Simulation summary

Mo5NiP2 (P-4, #81)
functional: r²SCAN+rVV10
E_f: -0.4 eV/atom

Sr3TiO5 (C2/c, #15), spin polarisation off
functional: DFT-r2SCAN
E_f: -3.2 eV/atom